First-principles data

With MACE-MPA-0 (machine-learned potential), we obtain for CoPdSi2 (100) (space group P21) (9.3 Å thick film) a surface energy per unit area of 1.11 J/m^2.
With DFT (PBE), we obtain for the (0001) surface of hcp Y (space group P63/mmc) (8.4 Å film) (remark: doubtful: it includes the strain energy of another functional's geometry) a surface energy per unit area of 0.99 J/m^2.
With RPBE, we obtain for the (110) surface of delta-TiH2 (space group Fm-3m) (7.7 Å film) (remark: doubtful: it includes the strain energy of another functional's geometry) a surface energy per unit area of 1.58 J/m^2.
With PET-MAD-S 1.6+D3(BJ) (machine-learned potential), we obtain for 2H-zinc sulfide (11-20) (11.3 Å thick film) a surface energy per unit area of 0.66 J/m^2.
With DFT (PBEsol), we obtain for MgSnO2 (010) (space group P21/m) (3.5 Å thick film) a surface energy per unit area of 0.77 J/m^2.
With MACE-MPA-0 (machine-learned potential), we obtain for Ba2PCl (11-20) (space group R-3m) (6.8 Å thick film) a surface energy per unit area of 0.60 J/m^2.
With DFT (PBEsol), we obtain for Pt2GeSi (110) (space group P4mm) (9.8 Å thick film) a surface energy per unit area of 0.79 J/m^2.
Calculations on Ti2SeS (100) (space group Imm2) (4.9 Å thick film) with PET-MAD-S 1.6 (machine-learned potential) yield a surface energy per unit area of 1.31 J/m^2.